DFT results

| compound | space group | functional | remark | result |
|---|---|---|---|---|
| ordered MgGeAs1.5P0.5 | C2, no. 5 | DFT-r2SCAN | - | a-axis lattice thermal conductivity at 300 K (r2SCAN, phonon BTE) 15.18 W m-1 K-1; lattice thermal cond. κ_latt ∥ b (T = 300 K, r2SCAN, Boltzmann eq.) 13.88 W m-1 K-1; κL along c at 300 K (r2SCAN-BTE) 13.56 W m-1 K-1; Λ50 at 300 K (phonon BTE, r2SCAN) 175.1 nm; directionally averaged lattice thermal conductivity κl at 300 K for a monoisotopic composition (Peierls–Boltzmann equation, r2SCAN) 14.56 W m-1 K-1; r2SCAN BTE 4ph share of heat-carrying phonon scattering at T = 300 K 7.6 % |
| KMgAs | P4/nmm, no. 129 | DFT-r2SCAN | - | a-axis lattice thermal conductivity at 300 K (r2SCAN, phonon BTE) 5.79 W m-1 K-1; lattice thermal cond. κ_latt ∥ b (T = 300 K, r2SCAN, Boltzmann eq.) 5.79 W m-1 K-1; κL along c at 300 K (r2SCAN-BTE) 1.90 W m-1 K-1; Λ50 at 300 K (phonon BTE, r2SCAN) 21.9 nm; directionally averaged lattice thermal conductivity κl at 300 K for a monoisotopic composition (Peierls–Boltzmann equation, r2SCAN) 4.57 W m-1 K-1; r2SCAN BTE 4ph share of heat-carrying phonon scattering at T = 300 K 12.1 % |
| BaCu2O2 | I4_1/amd, no. 141 | DFT-r2SCAN | - | a-axis lattice thermal conductivity at 300 K (r2SCAN, phonon BTE) 3.21 W m-1 K-1; lattice thermal cond. κ_latt ∥ b (T = 300 K, r2SCAN, Boltzmann eq.) 3.21 W m-1 K-1; κL along c at 300 K (r2SCAN-BTE) 2.28 W m-1 K-1; Λ50 at 300 K (phonon BTE, r2SCAN) 11.2 nm; directionally averaged lattice thermal conductivity κl at 300 K for a monoisotopic composition (Peierls–Boltzmann equation, r2SCAN) 2.92 W m-1 K-1; r2SCAN BTE 4ph share of heat-carrying phonon scattering at T = 300 K 14.7 % |
| Bi2MnSe4 | C2/m | r2SCAN+rVV10 | without scattering by spins | a-axis lattice thermal conductivity at 300 K (r2SCAN, phonon BTE) 0.96 W m-1 K-1; lattice thermal cond. κ_latt ∥ b (T = 300 K, r2SCAN, Boltzmann eq.) 1.56 W m-1 K-1; κL along c at 300 K (r2SCAN-BTE) 0.61 W m-1 K-1; directionally averaged lattice thermal conductivity κl at 300 K for a monoisotopic composition (Peierls–Boltzmann equation, r2SCAN) 1.04 W m-1 K-1; maximum directional lattice thermal conductivity at 300 K from the Boltzmann transport equation with r2SCAN 1.56 W m-1 K-1 |